{"formula": "beta-Si₃N₄", "case": "point defect Ptᵢ, neutral", "xc": "HSE06", "d_Pt–N (3 nearest N) [Å]": 2.37, "Pt–N bond-stretching stiffness for each of the 3 N atoms closest to Pt [eV/Å²]": 1.6}